Computed values

With rMS-RPBEl, we obtain for Rb2LiAs (Cmcm) an effective mass of electrons of 0.21 m₀. Calculations on MgZn2Cd3S2Se4 (Cm) with DFT (PBEsol) yield an effective mass of electrons of 0.11 m₀. Calculations on SrCaAg4Ge2S8 (P222) with DFT (r2SCAN) yield an effective mass of electrons of 0.26 m₀. With DFT (r2SCAN), we obtain for Tl5BiSe4 (C2/m) an effective mass of electrons of 0.22 m₀. Calculations on Li2Nb2Se3S (P3m1) with HISS (remark: doubtful) yield an effective mass of electrons of 0.50 m₀. Calculations on Ba4As2Se (Fd-3m) with DFT (PBEsol) yield an effective mass of electrons of 0.39 m₀. With DFT (PBEsol), we obtain for Cd5ZnS2Se4 (P31m) an effective mass of electrons of 0.08 m₀. With rSCAN, we obtain for K2HfH6 (P-62m) an effective mass of electrons of 1.53 m₀. With HSE12, we obtain for a sheet of Sn2PtS6 (C2/m) (1 layer) an effective mass of electrons of 0.69 m₀. Calculations on a 2D sheet of Mg2BrI3 (Pm) (thickness of 3 layers) with TASK yield an effective mass of electrons of 0.42 m₀. Calculations on Na5BrI4 (I4/mmm) with r2SCAN+SOC yield an effective mass of electrons of 0.30 m₀. With DFT (r2SCAN), we obtain for Al3PAs2 (Imm2) (remark: doubtful) an effective mass of electrons of 0.32 m₀. With r2SCAN+D3(BJ), we obtain for InAlS2Se (Cmc2_1) an effective mass of electrons of 0.30 m₀. With SCAN+rVV10, we obtain for K4InCl5 (I4/m) an effective mass of electrons of 0.65 m₀. Calculations on In2SnTeO8 (Cmmm) with mTASK yield an effective mass of electrons of 0.25 m₀. Calculations on PbTi2O5 (Pmmn) with WC (remark: doubtful) yield an effective mass of electrons of 1.46 m₀. Calculations on a sheet of RhTeBr (C2/m) (3 layers) with r2SCAN+D3(BJ) yield an effective mass of electrons of 0.35 m₀. Calculations on Cs5CuBi2 (R-3m) with r2SCAN+rVV10 yield an effective mass of electrons of 0.20 m₀. With DFT (PBEsol), we obtain for BaAl2S4 (P4/nbm) an effective mass of electrons of 0.50 m₀. With HSEsol, we obtain for a 2D sheet of MoReS4 (Pm) (thickness of 2 layers) an effective mass of electrons of 1.05 m₀. With r2SCAN+D3(BJ), we obtain for Li2PdI6 (P-31m) (remark: doubtful) an effective mass of electrons of 1.67 m₀. Calculations on CsK2I2Br (Cmmm) with DFT (r2SCAN) yield an effective mass of electrons of 0.38 m₀. Calculations on ZrSnS4 (P2_1/m) with rVV10 yield an effective mass of electrons of 0.75 m₀. With DFT (r2SCAN), we obtain for InGaAl2B2P6 (P1) an effective mass of electrons of 0.35 m₀.